Calculated properties

According to DFT-HSE06, substitutional F on the O site in cubic La2O3 has a nearest-neighbour F–La distance, charge state 0 of 2.52 Å and a displacement of F from the lattice site in charge state 0 of 0.09 Å.